a freestanding (100)-oriented HfO2 thin film 6 cation layers thick, cut from the ferroelectric orthorhombic Pca2_1 phase (polar c axis, 1×2 surface cell (51 Å²), unpassivated, 2 Dy_Hf + 1 V_O per cell, Dy in the surface cation layer) was studied in LDA on r2SCAN+rVV10 geometries (remark: the same calculation in r2SCAN+rVV10 missed its lab check; the doped film is only metastable; the doped film is only metastable with the dopants in the middle; includes a rearrangement of a face with the dopants in the middle), where its Dy segregation energy relative to the film centre, negative when favourable equals -0.641 eV per Dy.
a freestanding Hf0.5Zr0.5O2 membrane with (-111) faces and 6 cation layers, derived from the monoclinic P21/c polymorph (Hf/Zr alternating planes, non-passivated, 2 Dy_Hf and 1 V_O in each 44 Å² cell, dopants placed in the second cation layer) was studied in r2SCAN+rVV10 (remark: this method missed its lab check; includes a move of the O vacancy to the surface), where its Dy segregation energy relative to the film centre, negative when favourable equals -0.551 eV per Dy.
Within LDA on r2SCAN+rVV10 geometries, a freestanding ZrO2 membrane with (001) faces and 6 cation layers, derived from the monoclinic P21/c polymorph (2×1 lateral cell (54 Å²), no adsorbates, 2 substitutional Dy at Zr sites and 1 V_O, dopants in the subsurface cation layer) (remark: the same calculation in r2SCAN+rVV10 missed its lab check; includes a lasting rearrangement of the host; includes the doped film's leaving its phase with the dopants in the middle) is found to have a Dy segregation energy relative to the film centre, negative when favourable of -0.124 eV per Dy.